With PBE0-D3(BJ)/SMD//B3LYP-D4, we obtain for the aqueous cleavage of the Si-O bond of Si(OH)2-O in the ring Si(OH)2O(Si(OH)2O)2 (a cluster model of strained SiO2) by OH⁻ (3 further explicit waters, etchant at 1 mol/L, associative path) (remark: this method missed its lab check) a free energy of activation ΔG_act (25 °C, max. rise from reactants or any prior minimum) of 58.8 kJ mol⁻¹ and a decadic logarithm of the Eyring–Polanyi rate per bond in s⁻¹ at 25 °C with etchant at 1 mol dm⁻³ of 2.5.